First-principles data

LaRh2Si2 (I4/mmm) | r2SCAN | minimum plasma energy ħω_p over all directions 3.45 eV | largest principal value of the plasma frequency tensor 5.07 eV | Fermi velocity (RMS average) 4.70 10⁵ m/s | resistivity–mean free path product 15.8 10⁻¹⁶ Ω m² | resistivity–mean free path product along the most favorable axis 11.0 10⁻¹⁶ Ω m² | product of bulk resistivity and mean free path along the least favourable axis 20.3 10⁻¹⁶ Ω m²
Cs₂BrClF₂ (Cmmm) | DD-r²SCANH with spin-orbit coupling | calculated band-gap energy 6.0 eV
Y2ScIr3Al8 (Cmcm) | a learned potential, on a structure that the potential relaxed and DFT didn't | volume after relaxation with a machine-learning interatomic potential instead of DFT 17.07 Å³ per atom | energy of formation ΔEf from a machine-learned interatomic potential at the geometry optimized with that potential rather than DFT -0.835 eV atom⁻¹ | MLP-predicted formation energy with respect to competing phases for a structure relaxed by the MLP only, without DFT 72 meV atom⁻¹
HgNaSb (Pnma) | r²SCAN+rVV10 | E_form -0.3 eV atom⁻¹
Sn₂SiO₄ (Cmcm) | HSE06 | calculated Eg^dir 1.88 eV
La₃Ba₂P₃H₄ (I4/mmm) | r²SCAN with independent particles and G0W0's gap, at long wavelengths | static birefringence Δn (IPA) 0.515 | zero-frequency IPA refractive index n(0) 3.18
LaNaSe₂ (R-3m) | r2SCAN (remark: without LO-TO splitting) | highest-frequency Γ mode without LO–TO splitting 181 cm⁻¹
MgK₂Te₂ (Ibam) | DD-r²SCANH with spin-orbit coupling | difference between the lowest direct and fundamental band gaps (E_dir − Eg) in DD-r2SCANH 0.00 eV
ScTeBr (Pmmn) | DD-r²SCANH with spin-orbit coupling | calculated band-gap energy 1.3 eV
ZrS₂C₂N₂Cl₂ (P-1) | r²SCAN+D4 | lowest optical phonon frequency 48 cm⁻¹ | highest optical phonon frequency for q → 0 including the nonanalytic term 2166 cm⁻¹ | total bandwidth of hyperbolic dispersion 304 cm⁻¹ | lowest polar transverse optical phonon frequency ωTO 74 cm⁻¹
B2 HgLi | linear response in PBEsol | electron-phonon coupling constant 0.55
SnCaSiS₄ (Pnma), gap: HSE06, wavelength: 589, thickness: 500 | r2SCAN | calculated Kane energy at the minimum direct band gap 0.08 eV
LiCoF4 (Cmmm) | HSE06 | E_form -2.6 eV atom⁻¹
Pb₂Pt₃Cs₂ (R-3m) | r2SCAN | E_form 0.1 eV atom⁻¹
ScMg4Rh6P6 (Im-3m) | r2SCAN | V/N 15 Å³ per atom
Au₂SrBaSb₂ (P-6m2) | PBEsol with the coupling to phonons, with spin-orbit coupling | Sommerfeld constant γ calculated with spin-orbit interaction 3.66 mJ/(mol K²)
PtO2 (Pnma), temperature: 300 | r2SCAN | r2SCAN Boltzmann-transport lattice thermal conductivity κl along the best-conducting direction at room temperature 269.02 W m⁻¹ K⁻¹ | r2SCAN BTE phonon thermal conductivity κph in the direction of poorest heat conduction at room temperature 48.43 W m⁻¹ K⁻¹ | highest-to-lowest directional ratio of lattice thermal conductivity κl at room temperature obtained by solving the BTE with r2SCAN force constants 5.56 | direction-averaged phonon thermal conductivity of the isotopically pure crystal at room temperature from the Boltzmann transport equation with r2SCAN 137.39 W m⁻¹ K⁻¹ | average phonon linewidth-to-frequency ratio at room temperature from the Boltzmann transport equation with r2SCAN 0.2 % | wave-like tunneling fraction of the lattice thermal conductivity at room temperature from the Boltzmann transport equation with r2SCAN 0.0 %
SiCH₂Cl₂ (Cc) | HSE06 | calculated band-gap energy 7.0 eV
NbP₃O₁₀ (P2₁/c) | r2SCAN | E_form -2.4 eV atom⁻¹
NH4B9N9(BF3)(B2F7) (P1) | r2SCAN | calculated Eg^dir 4.60 eV
PbUO4 (R-3m) | r2SCAN | mass density 10.01 g/cm3 | formation energy ΔEcp relative to the most competing phases 17 meV atom⁻¹ | crystal binding energy relative to isolated atoms 5.93 eV atom⁻¹
tricadmium silicate (P-43m) | r2SCAN | V/N 13 Å³ per atom
GaF (P4/nmm) | r²SCAN+rVV10 | total magnetic moment per atom 0.0 μB per atom
NdNiAs (P63/mmc) | r2SCAN (remark: 4f moments left out) | total magnetic moment per atom 0.0 μB per atom